r2SCAN+rVV10 run on SnBaS2 (Pmn21) finished: electron density-of-states effective mass = 1.0 m_e, effective density of states for electrons at room temperature = 2.7e+19 cm⁻³, E_CB2 − E_CB1 = 0.17 eV, mh = 0.59 m_e, valence band DOS mass = 1.0 m_e, VB effective density of states at room temperature = 2.6e+19 cm⁻³
DFT-r2SCAN run on RaLaCuO5B (P4bm) finished: electron density-of-states effective mass = 1.8 m_e, effective density of states for electrons at room temperature = 5.9e+19 cm⁻³, energy of the next same-spin conduction band above the lowest conduction band = 3.91 eV, mh = 0.61 m_e, valence band DOS mass = 2.3 m_e, VB effective density of states at room temperature = 8.8e+19 cm⁻³
r2SCAN+rVV10 run on AmIF (P4/nmm) finished: electron density-of-states effective mass = 0.80 m_e, effective density of states for electrons at room temperature = 1.8e+19 cm⁻³, energy of the next same-spin conduction band above the lowest conduction band = 0.05 eV, mh = 46 m_e, valence band DOS mass = 46 m_e, VB effective density of states at room temperature = 7.8e+21 cm⁻³
r2SCAN+U run on Cr3Fe2MgO8 (Cm) finished: electron density-of-states effective mass = 24 m_e, effective density of states for electrons at room temperature = 2.9e+21 cm⁻³, energy of the next same-spin conduction band above the lowest conduction band = 0.00 eV, mh = 42 m_e, valence band DOS mass = 16 m_e, VB effective density of states at room temperature = 1.6e+21 cm⁻³
DFT-r2SCAN run on Y3DyLi4S8 (R-3m) finished: electron density-of-states effective mass = 1.1 m_e, effective density of states for electrons at room temperature = 2.9e+19 cm⁻³, E_CB2 − E_CB1 = 0.00 eV, mh = 0.97 m_e, valence band DOS mass = 2.7 m_e, VB effective density of states at room temperature = 1.1e+20 cm⁻³
DFT-r2SCAN run on Sc3AgRb2F12 (R-3m) finished: electron density-of-states effective mass = 0.73 m_e, effective density of states for electrons at room temperature = 1.6e+19 cm⁻³, E_CB2 − E_CB1 = 0.44 eV, mh = 27 m_e, valence band DOS mass = 25 m_e, VB effective density of states at room temperature = 3.1e+21 cm⁻³
DFT-r2SCAN run on Cs3PrP2O8 (P-3m1) finished: electron density-of-states effective mass = 0.74 m_e, effective density of states for electrons at room temperature = 1.6e+19 cm⁻³, E_CB2 − E_CB1 = 0.38 eV, mh = 9.4 m_e, valence band DOS mass = 17 m_e, VB effective density of states at room temperature = 1.8e+21 cm⁻³
DFT-r2SCAN run on Rb2CaF4 (I4/mmm) finished: electron density-of-states effective mass = 0.54 m_e, effective density of states for electrons at room temperature = 9.9e+18 cm⁻³, E_CB2 − E_CB1 = 2.19 eV, mh = 16 m_e, valence band DOS mass = 25 m_e, VB effective density of states at room temperature = 3.1e+21 cm⁻³
DFT-r2SCAN run on Pb3Li4O8 (R-3m) finished: electron density-of-states effective mass = 0.37 m_e, effective density of states for electrons at room temperature = 5.7e+18 cm⁻³, E_CB2 − E_CB1 = 1.82 eV, mh = 2.5 m_e, valence band DOS mass = 2.5 m_e, VB effective density of states at room temperature = 9.8e+19 cm⁻³
r2SCAN+U+rVV10 run on RbK2TiCl6 (P1) finished: electron density-of-states effective mass = 11 m_e, effective density of states for electrons at room temperature = 8.7e+20 cm⁻³, energy of the next same-spin conduction band above the lowest conduction band = 0.02 eV, absolute energy difference between the majority- and minority-spin conduction band edges = 0.63 eV, mh = 24 m_e, valence band DOS mass = 10 m_e
r2SCAN+rVV10 run on LiRb2PBr6 (Fm-3m) finished: electron density-of-states effective mass = 1.2 m_e, effective density of states for electrons at room temperature = 3.4e+19 cm⁻³, E_CB2 − E_CB1 = 1.22 eV, mh = 1.2 m_e, valence band DOS mass = 4.5 m_e, VB effective density of states at room temperature = 2.4e+20 cm⁻³
r2SCAN+rVV10 run on potassium arsenide (P63/mmc) finished: electron density-of-states effective mass = 0.16 m_e, effective density of states for electrons at room temperature = 1.6e+18 cm⁻³, E_CB2 − E_CB1 = 2.34 eV, mh = 4.0 m_e, valence band DOS mass = 13 m_e, VB effective density of states at room temperature = 1.2e+21 cm⁻³